{"compound": "Co replacing Si at the Σ = 9 (221)[1-10] symmetrical tilt grain boundary in C1 (fluorite) CoSi2", "system": "solute coverage 2.36 atoms/nm²", "method": "PBEsol", "remark": "a lower, rearranged form isn't counted; the functionals differ on the solute's moment", "m_Co, magnetic moment of the Co solute [μ_B]": 0.00}